First-principles data

With transition-state theory on rev-vdW-DF2//r²SCAN+rVV10, we obtain for the reaction [C4H9S]* + HfCl4 → Cl* + [C4H9S]HfCl3* at a full inhibitor layer of butanethiol (bound by BuSH → C4H9S* + ½ H2; 5.0 per nm²), less one molecule per cell, on Mo(110) + (2×1)-O(3-fold hollow) at θ = 1/2 (1.82 nm² cell, gas at 10 Pa) (remark: not checked against measurements; from a constrained structure, not a true saddle; the product can fall back, so it assumes a further step that takes 1 s; the reference layer relaxed to a lower form; the top may be a constrained point on the way into the layer; with estimated vibrations) a log10(r_net / s⁻¹) per site at 150 °C, competing reactions neglected of -1.7, a log10(r_net / s⁻¹) per site at 250 °C, competing reactions neglected of -2.4 and a log10(r_net / s⁻¹) per site at 350 °C, competing reactions neglected of -4.2.

Calculations on the reaction Ru(tmm)(CO)3 → C7H5O3Ru* + H* (by C-H scission; Ru(tmm)(CO)3 = tricarbonyl(trimethylenemethane)ruthenium) at a full inhibitor layer of butylphosphonic acid (bound by BuPO3H2 → PC4H10O3* + ½ H2; 4.8 per nm²), less one molecule per cell, on bare (111) face of platinum (1.67 nm² cell, gas at 10 Pa) with transition-state theory on r²SCAN+rVV10 (remark: not checked against measurements; an unconfirmed saddle; the reference layer relaxed to a lower form; with estimated vibrations) yield a log10(r_net / s⁻¹) per site at 150 °C, competing reactions neglected of -6.6, a log10(r_net / s⁻¹) per site at 250 °C, competing reactions neglected of -5.7 and a log10(r_net / s⁻¹) per site at 350 °C, competing reactions neglected of -5.1.

With transition-state theory on ωB97M-V//r²SCAN+rVV10, we obtain for the reaction [C5H7O2]* + Hf(NMe2)4 → NMe2* + [C5H7O2]Hf(NMe2)3* (Hf(NMe2)4 = tetrakis(dimethylamido)hafnium) at a full inhibitor layer of acetylacetone (enol) (bound by Hacac + OH* → C5H7O2* + H2O; 3.6 per nm²) on amorphous Al2O3 film surface with an areal OH density of 7.2/nm² (1.11 nm² cell, gas at 10 Pa) (remark: not checked against measurements; from a constrained structure, not a true saddle; one patch of a glass that a learned potential made; the product can fall back, so it assumes a further step that takes 1 s; the slab has a lower form; the top may be a constrained point on the way into the layer; with estimated vibrations) a log10(r_net / s⁻¹) per site at 150 °C, competing reactions neglected of -22.3.

With transition-state theory on rev-vdW-DF2//r²SCAN+rVV10, we obtain for the reaction C4H9S* → C4H9* + S* at a full inhibitor layer of butanethiol (bound by BuSH → C4H9S* + ½ H2; 5.7 per nm²) on bare (0001) face of ruthenium (1.57 nm² cell) (remark: r2SCAN+rVV10 missed its lab check on layers' densities and losses; the loss may only thin the layer; the product can fall back, so it assumes a further step that takes 1 s; the products may lie far above their lowest places; with estimated vibrations) a log10(r_net / s⁻¹) per site at 150 °C, competing reactions neglected of -2.6.

Calculations on the reaction O-H* + HfCp(NMe2)3 → O-Hf(C5H5)(NMe2)2* + HNMe2 (HfCp(NMe2)3 = (cyclopentadienyl)tris(dimethylamido)hafnium) at a full inhibitor layer of 1-hexyne (bound by BuCCH + OH* → C6H9* + H2O; 5.0 per nm²) on amorphous HfO2 film surface with an areal OH density of 6.7/nm² (1.19 nm² cell, gas at 10 Pa) with transition-state theory on optB88-vdW//r²SCAN+rVV10 (remark: not checked against measurements; from a constrained structure, not a true saddle; one patch of a glass that a learned potential made; the final products' energy is unknown; with estimated vibrations) yield a log10(r_net / s⁻¹) per site at 150 °C, competing reactions neglected of -90.7, a log10(r_net / s⁻¹) per site at 250 °C, competing reactions neglected of -74.7 and a log10(r_net / s⁻¹) per site at 350 °C, competing reactions neglected of -63.9.

Calculations on the reaction HfCl4 → HfCl3* + Cl* at a full inhibitor layer of benzoic acid (bound by PhCOOH → C7H5O2* + ½ H2; 5.4 per nm²) on bare Cu(111) (1.48 nm² cell, gas at 10 Pa) with transition-state theory on r²SCAN+rVV10 (remark: not checked against measurements; an inhibitor lifts off the surface, over an unknown barrier; from a constrained structure, not a true saddle; includes a rearrangement of the surface; the inhibitors move aside, over an unknown barrier; the top may be a constrained point on the way into the layer; with estimated vibrations) yield a log10(r_net / s⁻¹) per site at 150 °C, competing reactions neglected of -24.9, a log10(r_net / s⁻¹) per site at 250 °C, competing reactions neglected of -19.9 and a log10(r_net / s⁻¹) per site at 350 °C, competing reactions neglected of -16.5.

Calculations on the reaction [C6H6N]* + NiCp2 → C5H5* + [C6H6N]Ni(C5H5) (NiCp2 = bis(cyclopentadienyl)nickel) at a full inhibitor layer of aniline (bound by aniline → C6H6N* + ½ H2; 4.5 per nm²) on clean TiN(100) surface (1.78 nm² cell, gas at 10 Pa) with transition-state theory on optB88-vdW//r²SCAN+rVV10 (remark: not checked against measurements; a structure isn't fully relaxed; from a constrained structure, not a true saddle; its electronic state is in doubt; the final products' energy is unknown; with estimated vibrations) yield a log10(r_net / s⁻¹) per site at 150 °C, competing reactions neglected of -47.3, a log10(r_net / s⁻¹) per site at 250 °C, competing reactions neglected of -38.3 and a log10(r_net / s⁻¹) per site at 350 °C, competing reactions neglected of -32.1.

Calculations on the reaction MoCl5 → MoCl4* + Cl* at a full inhibitor layer of (dimethylamino)trimethylsilane (bound by SiMe3(NMe2) → SiC5H14N* + ½ H2; 0.9 per nm²) on NiSi(010) (bare, space group Pnma, shortest axis b) (1.13 nm² cell, gas at 10 Pa) with transition-state theory on rev-vdW-DF2//r²SCAN+rVV10 (remark: not checked against measurements; an unconfirmed saddle; the product can fall back, so it assumes a further step that takes 1 s; the slab has a lower form; with estimated vibrations) yield a log10(r_net / s⁻¹) per site at 250 °C, competing reactions neglected of 0.5, a log10(r_net / s⁻¹) per site at 400 °C, competing reactions neglected of 0.4 and a log10(r_net / s⁻¹) per site at 550 °C, competing reactions neglected of 0.3.

With transition-state theory on r²SCAN+rVV10, we obtain for the reaction SiH3(NiPr2) → SiH2(NiPr2)* + H* (SiH3(NiPr2) = (diisopropylamino)silane) at a full inhibitor layer of butanethiol (bound by BuSH → C4H9S* + ½ H2; 6.1 per nm²) on bare W(110) (1.48 nm² cell, gas at 10 Pa) (remark: not checked against measurements; from a constrained structure, not a true saddle; the final products' energy is unknown; with estimated vibrations) a log10(r_net / s⁻¹) per site at 150 °C, competing reactions neglected of -65.8, a log10(r_net / s⁻¹) per site at 250 °C, competing reactions neglected of -53.6 and a log10(r_net / s⁻¹) per site at 350 °C, competing reactions neglected of -45.2.

Calculations on the reaction C4H12NOSi* + H* → C4H13NOSi at a full inhibitor layer of bis(dimethylamino)dimethylsilane (bound by SiMe2(NMe2)2 + H* → SiC4H12N* + C2H7N; 1.9 per nm²) on non-crystalline RuO2 skin on Ru(0001) carrying 3.8 OH groups per nm² (native oxide of ruthenium, modelled) (1.57 nm² cell) with transition-state theory on optB88-vdW//r²SCAN+rVV10 (remark: r2SCAN+rVV10 missed its lab check on layers' densities and losses; its electronic state is in doubt; one patch of a glass that a learned potential made; the loss may only thin the layer) yield a log10(r_net / s⁻¹) per site at 150 °C, competing reactions neglected of -4.0, a log10(r_net / s⁻¹) per site at 250 °C, competing reactions neglected of 0.6, a log10(r_net / s⁻¹) per site at 350 °C, competing reactions neglected of 3.7 and a log10(r_net / s⁻¹) per site at 450 °C, competing reactions neglected of 5.9.

Calculations on the reaction [C2H5O]* + MoCl5 → Cl* + [C2H5O]MoCl4 at a full inhibitor layer of ethanol (bound by EtOH + OH* → C2H5O* + H2O; 4.5 per nm²) on hydroxylated monoclinic ZrO2(-111) facet bearing 4.5 bridging OH groups per square nanometer (1.33 nm² cell, gas at 10 Pa) with transition-state theory on rev-vdW-DF2//r²SCAN+rVV10 (remark: not checked against measurements; from a constrained structure, not a true saddle; in the adsorbed product the ligand only bridges to the surface; the top may be a constrained point on the way into the layer; with estimated vibrations) yield a log10(r_net / s⁻¹) per site at 250 °C, competing reactions neglected of 1.2, a log10(r_net / s⁻¹) per site at 400 °C, competing reactions neglected of 0.8 and a log10(r_net / s⁻¹) per site at 550 °C, competing reactions neglected of 0.5.

With transition-state theory on r²SCAN+rVV10, we obtain for the reaction MoCl5 → MoCl5* (in which the surface's Si-Ge bond parts) on H-terminated Si0.5Ge0.5(100)-(2×1) (one H per dimer atom) (1.22 nm² cell, gas at 10 Pa) (remark: this method missed its lab check on sticking probabilities; a structure isn't fully relaxed; one random arrangement of the alloy; other bonds change too; the product can fall back, so it assumes a further step that takes 1 s; with estimated vibrations) a log10(r_net / s⁻¹) per site at 150 °C, competing reactions neglected of -7.5, a log10(r_net / s⁻¹) per site at 250 °C, competing reactions neglected of -8.6, a log10(r_net / s⁻¹) per site at 350 °C, competing reactions neglected of -9.3 and a log10(r_net / s⁻¹) per site at 450 °C, competing reactions neglected of -9.9.

Calculations on the reaction Hf(OiPr)4 → C12H27HfO4* + H* (by C-H scission, with the H going to the surface's N; Hf(OiPr)4 = tetraisopropoxohafnium) on distorted bare cubic TaN(100) surface (1.54 nm² cell, gas at 10 Pa) with transition-state theory on rev-vdW-DF2//r²SCAN+rVV10 (remark: this method missed its lab check on sticking probabilities; a structure isn't fully relaxed; its electronic state is in doubt; the ideal slab's distortion is peculiar to this cell; the product can fall back, so it assumes a further step that takes 1 s; with estimated vibrations) yield a log10(r_net / s⁻¹) per site at 150 °C, competing reactions neglected of -9.8, a log10(r_net / s⁻¹) per site at 250 °C, competing reactions neglected of -8.1, a log10(r_net / s⁻¹) per site at 350 °C, competing reactions neglected of -6.9 and a log10(r_net / s⁻¹) per site at 450 °C, competing reactions neglected of -6.1.

With transition-state theory on HSE06-D3(BJ)//r²SCAN+rVV10, we obtain for the reaction Ru(tmm)(CO)3 → Ru(tmm)(CO)2* + CO (Ru(tmm)(CO)3 = tricarbonyl(trimethylenemethane)ruthenium) at a full inhibitor layer of (dimethylamino)trimethylsilane (bound by SiMe3(NMe2) + H* → SiC3H9* + C2H7N; 2.8 per nm²), less one molecule per cell, on wurtzite CoO(0001) with 5.7 bridging OH per nm² (a model of cobalt's native oxide) (1.40 nm² cell, gas at 10 Pa) (remark: not checked against measurements; with estimated vibrations) a log10(r_net / s⁻¹) per site at 150 °C, competing reactions neglected of -14.0, a log10(r_net / s⁻¹) per site at 250 °C, competing reactions neglected of -11.4 and a log10(r_net / s⁻¹) per site at 350 °C, competing reactions neglected of -9.7.

Calculations on the reaction Co(C5H5)* + H2 → CoH* + CpH on methylated amorphous SiO2 (a model of SiOCH), with 2.8 Si-CH3 and 1.4 OH per nm², carrying the product of O-H* + CoCp2 → O-Co(C5H5)* + CpH (1.45 nm² cell, gas at 10 Pa) with transition-state theory on rev-vdW-DF2//r²SCAN+rVV10 (remark: not checked against measurements; a spin crossing wasn't calculated; one patch of a glass that a learned potential made; the precursor's own reaction is doubtful; the product can fall back, so it assumes a further step that takes 1 s; the slab may have a lower form) yield a log10(r_net / s⁻¹) per site at 150 °C, competing reactions neglected of -11.2, a log10(r_net / s⁻¹) per site at 250 °C, competing reactions neglected of -11.1, a log10(r_net / s⁻¹) per site at 350 °C, competing reactions neglected of -9.3 and a log10(r_net / s⁻¹) per site at 450 °C, competing reactions neglected of -7.0.

Calculations on the reaction C5H14NSi* + H2O → SiMe3(NMe2) + OH* at a full inhibitor layer of (dimethylamino)trimethylsilane (bound by SiMe3(NMe2) → SiC5H14N* + ½ H2; 2.0 per nm²) on bare (0001) face of cobalt (1.47 nm² cell, gas at 10 Pa) with transition-state theory on optB88-vdW//r²SCAN+rVV10 (remark: r2SCAN+rVV10 missed its lab check on layers' densities and losses) yield a log10(r_net / s⁻¹) per site at 150 °C, competing reactions neglected of -1.8, a log10(r_net / s⁻¹) per site at 250 °C, competing reactions neglected of -1.2, a log10(r_net / s⁻¹) per site at 350 °C, competing reactions neglected of -0.7 and a log10(r_net / s⁻¹) per site at 450 °C, competing reactions neglected of -0.3.

Calculations on the reaction Ru(tmm)(CO)3 → Ru(tmm)(CO)2* + CO (Ru(tmm)(CO)3 = tricarbonyl(trimethylenemethane)ruthenium) at a full inhibitor layer of (dimethylamino)trimethylsilane (bound by SiMe3(NMe2) + H* → SiC3H9* + C2H7N; 2.7 per nm²), less one molecule per cell, on amorphous MoO3 with 4.1 OH/nm² (model of the native oxide on Mo) (1.46 nm² cell, gas at 10 Pa) with transition-state theory on HSE06-D3(BJ)//r²SCAN+rVV10 (remark: not checked against measurements; a structure isn't fully relaxed; from a constrained structure, not a true saddle; one patch of a glass that a learned potential made; with estimated vibrations) yield a log10(r_net / s⁻¹) per site at 250 °C, competing reactions neglected of -12.9 and a log10(r_net / s⁻¹) per site at 350 °C, competing reactions neglected of -10.7.

With transition-state theory on rev-vdW-DF2//r²SCAN+rVV10, we obtain for the reaction F* + Hf(OtBu)4 → OtBu* + HfF(OtBu)3 (Hf(OtBu)4 = tetrakis(tert-butoxo)hafnium) on a-Si3N4 with 4.3 F/nm² and 4.3 NH/nm² (1.16 nm² cell, gas at 10 Pa) (remark: this method missed its lab check on sticking probabilities; crowded by its periodic images; its edge-sharing tetrahedra may be unusually reactive; one patch of a glass that a learned potential made; the slab has a lower form; with estimated vibrations) a log10(r_net / s⁻¹) per site at 150 °C, competing reactions neglected of -8.6, a log10(r_net / s⁻¹) per site at 250 °C, competing reactions neglected of -8.1, a log10(r_net / s⁻¹) per site at 350 °C, competing reactions neglected of -7.6 and a log10(r_net / s⁻¹) per site at 450 °C, competing reactions neglected of -7.3.

With transition-state theory on HSE06-D3(BJ)//r²SCAN+rVV10, we obtain for the reaction Si-H* + RuCp2 → Si-Ru(C5H5)* + CpH (RuCp2 = bis(cyclopentadienyl)ruthenium) on hydrogen-terminated silicon (110) surface with one H atom on each topmost Si (1.25 nm² cell, gas at 10 Pa) (remark: r2SCAN+rVV10 missed its lab check on sticking probabilities; other bonds change too) a log10(r_net / s⁻¹) per site at 150 °C, competing reactions neglected of -23.0, a log10(r_net / s⁻¹) per site at 250 °C, competing reactions neglected of -18.4, a log10(r_net / s⁻¹) per site at 350 °C, competing reactions neglected of -15.3 and a log10(r_net / s⁻¹) per site at 450 °C, competing reactions neglected of -13.0.

With transition-state theory on rev-vdW-DF2//r²SCAN+rVV10, we obtain for the reaction MoO2(acac)* + H2 → (MoO2(acac)·H2)* (with its H-H bond parted) on amorphous TiO2 carrying chemisorbed O-MoO2(acac)* (from MoO2(acac)2 + O-H*, Hacac eliminated), 4.1 OH per nm² (1.46 nm² cell, gas at 10 Pa) (remark: not checked against measurements; a structure isn't fully relaxed; one patch of a glass that a learned potential made; the precursor's own reaction is doubtful; with estimated vibrations) a log10(r_net / s⁻¹) per site at 150 °C, competing reactions neglected of -18.7, a log10(r_net / s⁻¹) per site at 250 °C, competing reactions neglected of -14.6, a log10(r_net / s⁻¹) per site at 350 °C, competing reactions neglected of -13.1 and a log10(r_net / s⁻¹) per site at 450 °C, competing reactions neglected of -12.7.

With transition-state theory on r²SCAN+rVV10, we obtain for the reaction MoO2Cl2 → MoO2Cl* + Cl* on OH-terminated hexagonal La2O3(0001) at a coverage of 10.0 OH nm⁻² (1.20 nm² cell, gas at 10 Pa) (remark: this method missed its lab check on sticking probabilities; a higher saddle may lie on the way; an unconfirmed saddle; includes a surface proton's move; other bonds change too; the product can fall back, so it assumes a further step that takes 1 s; the product is barely a minimum; the slab has a lower form; the surface has many forms, and lower ones may exist; with estimated vibrations) a log10(r_net / s⁻¹) per site at 150 °C, competing reactions neglected of -0.8, a log10(r_net / s⁻¹) per site at 250 °C, competing reactions neglected of -0.6, a log10(r_net / s⁻¹) per site at 350 °C, competing reactions neglected of -0.5 and a log10(r_net / s⁻¹) per site at 450 °C, competing reactions neglected of -0.3.